orthorhombic zinc metasilicate pyroxene
functional: r2SCAN
mean Bader basin volume (Zn): 9.8 Å³
mean Bader basin volume (Si): 2.8 Å³
mean Bader basin volume (O): 14.3 Å³

C15H16O3S (space group Pc, #7)
functional: r2SCAN+rVV10
mean Bader basin volume (C): 10.2 Å³
mean Bader basin volume (H): 6.2 Å³
mean Bader basin volume (O): 15.0 Å³
mean Bader basin volume (S): 16.5 Å³

La5Pd2In (space group I4/mcm, #140)
functional: r2SCAN
mean Bader basin volume (La): 27.5 Å³
mean Bader basin volume (Pd): 30.2 Å³
mean Bader basin volume (In): 41.7 Å³

LiMnSb (space group P4/nmm, #129)
functional: r2SCAN
mean Bader basin volume (Li): 4.1 Å³
mean Bader basin volume (Mn): 16.8 Å³
mean Bader basin volume (Sb): 46.8 Å³

CsRb3K4I8 (space group R-3m, #166)
functional: r2SCAN+rVV10
mean Bader basin volume (Cs): 40.4 Å³
mean Bader basin volume (Rb): 31.0 Å³
mean Bader basin volume (K): 23.3 Å³
mean Bader basin volume (I): 63.9 Å³

rhombohedral perovskite PrNiO3
functional: r2SCAN+U
mean Bader basin volume (Pr): 16.0 Å³
mean Bader basin volume (Ni): 7.1 Å³
mean Bader basin volume (O): 11.0 Å³

CsAcMnS4 (space group P2_1/m, #11)
functional: r2SCAN+rVV10
mean Bader basin volume (Cs): 38.4 Å³
mean Bader basin volume (Mn): 11.1 Å³
mean Bader basin volume (Ac): 24.1 Å³
mean Bader basin volume (S): 32.3 Å³

RaMnF6 (space group R-3m, #166)
functional: r2SCAN+U
mean Bader basin volume (Ra): 26.3 Å³
mean Bader basin volume (Mn): 6.2 Å³
mean Bader basin volume (F): 14.0 Å³

vanadium triiodide (space group C2/c, #15)
functional: r2SCAN+U+rVV10
mean Bader basin volume (V): 11.4 Å³
mean Bader basin volume (I): 44.1 Å³

La3Ni4Al2 (space group C2/m)
functional: r2SCAN
mean Bader basin volume (La): 23.4 Å³
mean Bader basin volume (Ni): 20.3 Å³
mean Bader basin volume (Al): 13.7 Å³

ThCo2SiC (space group Cmcm)
functional: r2SCAN
mean Bader basin volume (Th): 19.0 Å³
mean Bader basin volume (Co): 12.3 Å³
mean Bader basin volume (Si): 15.0 Å³
mean Bader basin volume (C): 11.6 Å³

Nb2Rh6B (space group Fm-3m, #225)
functional: r2SCAN
mean Bader basin volume (Nb): 12.7 Å³
mean Bader basin volume (Rh): 15.5 Å³
mean Bader basin volume (B): 5.3 Å³

CaYSi2 (space group Cmcm, #63)
functional: r2SCAN
mean Bader basin volume (Ca): 15.5 Å³
mean Bader basin volume (Y): 19.0 Å³
mean Bader basin volume (Si): 28.9 Å³

La5AgPb3 (space group P63/mcm)
functional: r2SCAN
mean Bader basin volume (La): 26.7 Å³
mean Bader basin volume (Ag): 29.0 Å³
mean Bader basin volume (Pb): 43.6 Å³

RbGaSnF6 (space group P3)
functional: r2SCAN
mean Bader basin volume (Rb): 25.2 Å³
mean Bader basin volume (Ga): 6.5 Å³
mean Bader basin volume (Sn): 22.9 Å³
mean Bader basin volume (F): 15.3 Å³

La5Pt5Au2 (space group C2/m)
functional: r2SCAN
mean Bader basin volume (La): 21.5 Å³
mean Bader basin volume (Pt): 27.9 Å³
mean Bader basin volume (Au): 24.5 Å³